| compound | symmetry | functional | random-phase approximation (RPA) formation energy E_f normalized per Na atom [eV] |
|---|---|---|---|
| Na₂LiBi | #194 | derived from the RPA on formation and cohesion (on PBEsol's orbitals) | -1.08 |